compound & space group & theory & volume [Å³/atom] \\
\hline
Li$_2$SbPO$_6$ & R$\bar{3}$ & PBEsol & 8.8 \\